r²SCAN run on Mg₅Fe₃H₂₀ (I-4) finished: theoretical density = 2.61 g/cc, formation energy with respect to competing phases = 44 meV per atom, cohesive energy = 2.69 eV per atom
r²SCAN run on LaLuGa₂O₆ (Ibca) finished: total magnetic moment per atom = 0.00 μB/atom
r²SCAN run on LiFe₃Ni₃SiP₃ (P-6m2) finished: mean atomic volume = 11.9 A^3/atom
r²SCAN+rVV10 run on BaMgAsF (P6₃mc) finished: bulk elastic modulus = 52 GPa
r²SCAN+U run on Co₂GaF₇ (C2/c) finished: mean atomic volume = 11.5 A^3/atom
r²SCAN run on FeCoAl3 (P3m1), (01-12) surface finished: surface energy per unit area = 1.85 J m-2
r²SCAN+rVV10 run on YPd₃Bi₃ (Pmm2) finished: mean atomic volume = 22.8 A^3/atom
r²SCAN run on SrCoSc₂S₆ (C2/m) finished: formation energy per atom = -1.57 eV per atom